{"formula": "PSc4Se2Si", "sg": "#10", "xc": "r2SCAN", "remark": "metallic, and in good metals electrons carry most of the heat", "K/μ": 1.47, "longitudinal speed of sound [km s⁻¹]": 6.38, "transverse sound velocity [km s⁻¹]": 3.81, "average speed of sound [km s⁻¹]": 4.22, "θ_Debye [K]": 462, "minimal lattice thermal conductivity (k_min) [W/m·K]": 1.1}
{"formula": "Sr2RhO3", "sg": "Immm", "xc": "r2SCAN", "K/μ": 1.75, "longitudinal speed of sound [km s⁻¹]": 5.81, "transverse sound velocity [km s⁻¹]": 3.31, "average speed of sound [km s⁻¹]": 3.68, "θ_Debye [K]": 444, "minimal lattice thermal conductivity (k_min) [W/m·K]": 1.1}
{"formula": "F2In", "sg": "#12", "xc": "r2SCAN", "K/μ": 2.73, "longitudinal speed of sound [km s⁻¹]": 3.53, "transverse sound velocity [km s⁻¹]": 1.75, "average speed of sound [km s⁻¹]": 1.96, "θ_Debye [K]": 238, "minimal lattice thermal conductivity (k_min) [W/m·K]": 0.65}
{"formula": "Pt2InBi2", "sg": "P21/m", "xc": "r2SCAN", "remark": "metallic, and in good metals electrons carry most of the heat", "K/μ": 4.19, "longitudinal speed of sound [km s⁻¹]": 2.73, "transverse sound velocity [km s⁻¹]": 1.16, "average speed of sound [km s⁻¹]": 1.31, "θ_Debye [K]": 133, "minimal lattice thermal conductivity (k_min) [W/m·K]": 0.33}